{"compound": "rock salt AlN with P on 8.33% of the anion sites", "system": "Al₄₈P₄N₄₄ periodic cell, no epitaxial constraint, relaxed lattice", "method": "DFT-PBEsol", "remark": "the same calculation in r2SCAN+rVV10 missed its lab check", "ΔE vs. wurtzite (B4) [meV per formula unit]": 339.9}
{"compound": "4H-SiC", "system": "Al(Si)-Cl(C), 4H polytype, charge -1, spin 1/2, on the hexagonal site of C and the quasi-cubic site of Si, about C1 symmetry, nucleus: C with 4 Si at 1.84 to 1.90 Å, 1.84 Å from the atom with the most spin", "method": "hybrid DFT (HSE06)", "A(¹³C) principal value (smallest in magnitude) [MHz]": 31.4, "A(¹³C) principal value (second largest in magnitude) [MHz]": 31.8, "¹³C hyperfine principal value Azz (largest in magnitude) [MHz]": 37.2, "part of the ¹³C hyperfine constant a_iso due to core-electron spin polarization [MHz]": -0.07}
{"compound": "supported Co cluster (2 atoms) on clean TiO₂(110) in the rutile structure", "system": "putative global minimum, unreacted with the surface", "method": "HSE06+D3(BJ)//r2SCAN+rVV10", "remark": "the same calculation in r2SCAN+rVV10 missed its lab check; an atom lies within the surface; the lowest form lies wholly beneath the top layer; another search's cluster is lower in this method; depends on the slab's thickness", "binding energy per atom relative to free atoms (positive = bound) [eV]": 2.15}
{"compound": "OH-terminated α-cristobalite SiO₂(101) with 4.9 single Si-OH groups per nm²", "system": "band of the O-H stretch of hydrogen-bonded OH bonded to Si (the highest in wavenumber of 4 such; one mode per cell) at the reacting site before the step Si-O-H* + HfCl4 → Si-O-HfCl3* + HCl (earlier: SiCl4 binds at O-H and loses Cl as HCl, then H2O replaces the grafted group's Cl with OH, releasing HCl (three times)), in-plane cell area of 1.6 nm²", "method": "DFT-PBEsol", "remark": "not checked against measurements", "per-cell infrared absorption intensity for light polarized normal to the surface [km/mol]": 270}
{"compound": "dicobalt hexacarbonyl tert-butylacetylene adsorbed on GaN(0001), with NH2 on three in four of the top Ga atoms and NH3 on the rest", "system": "non-dissociative adsorption, θ = 0.95 nm⁻²", "method": "r2SCAN+rVV10", "remark": "the slab has an unscreened polarization field", "energy cost of deforming the surface to its adsorbed geometry [eV]": 0.03, "molecular deformation energy on adsorption [eV]": 0.02, "ΔE_int of the deformed adsorbate and slab [eV]": -0.90, "nonlocal correlation contribution to the adsorption energy (dispersion) [eV]": -0.65}
{"compound": "Pt(111) (clean surface)", "system": "C atom (in C5O5W; bonded to O and W; C-O 1.14 Å, C-W 2.05 Å) of the adsorbed product of the step W(CO)6 → W(CO)5* + CO*, θ = 0.94 nm⁻²", "method": "RPBE ΔSCF on r2SCAN+rVV10 geometries", "remark": "its lab check passed, but had no case like this; the program warned about the relaxation's electronic state; the product may have lower forms", "BE(C 1s) relative to the Fermi edge with single-line experimental calibration [eV]": 285.46}
{"compound": "dissociation of adsorbed NH₃ into adsorbed NH₂ and H on the Rh(211) surface precovered with 1.7 MeCp ligands per nm²", "system": "in-plane cell area 1.78 nm²", "method": "RPBE//rev-vdW-DF2", "remark": "not checked against measurements; the layer has a lower arrangement that the search missed", "energy change of the surface reaction, each species adsorbed on its own [eV]": -0.45}
{"compound": "Li_i in amorphous Ta₃₉Al₁₄N₄₇", "system": "largest-void insertion with ionic relaxation, mean of the per-site values", "method": "PBEsol on r2SCAN geometries", "remark": "the same calculation in r2SCAN missed its lab check; a learned potential made the glass; other atoms move most in some hops; single hops understate the barrier to diffusion", "lowest barrier for a single hop [eV]": 1.39, "solution energy at the saddle point of the lowest-barrier hop, relative to bulk Li [eV]": 0.96}
{"compound": "reaction HfCp2(NH)* + H* → HfCp(NH)* + CpH* on Hf/N-terminated HfN(100)", "method": "harmonic transition-state theory on RPBE//rev-vdW-DF2", "remark": "the saddle is only one stage's, and another may be higher; the barrier may be far too high, as the path may not begin at the reactant's lowest pose; DFT didn't follow the whole path", "lg(k_rev/s⁻¹) at 300 °C, site-normalised, unit coverages": -0.2}
{"compound": "unmodified aluminum (111)", "system": "ordered monolayer of the thiol C10H5F17S (R-SH → RS* + ½ H2, R = 1H,1H,2H,2H-perfluorodecyl), surface density 3.63 molecules per nm², 1 in each cell", "method": "rev-vdW-DF2", "remark": "not checked against measurements; a thicker slab binds a little more weakly", "monolayer formation energy per molecule from the uncoated substrate and the vapor (negative values favorable) [eV]": -1.82, "ΔE_rxn per unit area (vs uncoated surface + gas, negative if exothermic) [eV/nm²]": -6.6}
{"compound": "orthorhombic Pmc2₁ MgZnO₂ with Hf at 1.3×10²¹ cm⁻³ on 6.25% of Mg sites", "system": "periodically doped ordered alloy, neutral impurities, r2SCAN cell parameters from before doping, excluding SOC", "method": "DFT (r2SCAN)", "remark": "not checked against measurements", "mean E − E_VBM of the Hf d level in the CB [eV]": 5.85, "bottom of the Hf d level in the conduction band, measured from the valence band maximum [eV]": 5.48, "upper edge of the hafnium d resonance in the conduction band with respect to the valence-band maximum [eV]": 7.13, "filling fraction of the Hf d band within the conduction band [%]": 0.0, "proportion of the hafnium d level in the conduction band residing on hafnium [%]": 49}
{"compound": "Si-terminated bare CoSi₂(111) surface (outermost trilayer Si-Co-Si)", "system": "Cl atom (bonded to Si of the surface) of reacted WCl6 (split into Cl5W (on Co and Si) and Cl (on Si)), θ = 0.91 nm⁻²", "method": "r2SCAN ΔSCF on r2SCAN+rVV10 geometries", "remark": "not checked against measurements; other products may be lower", "Cl 2p3/2 binding energy shift relative to Cl bonded to W in gas-phase WCl₆ (work function of the adsorbate-free surface added) [eV]": -2.12, "Cl 2p3/2 BE shift, initial-state part (adsorbate-free surface WF added, reference: Cl bonded to W in gas-phase WCl₆) [eV]": -0.33, "Cl 2p3/2 BE shift due to final-state effects, referenced to Cl bound to W in WCl₆ vapor (WF of the adsorbate-free surface added to the BE) [eV]": -1.79}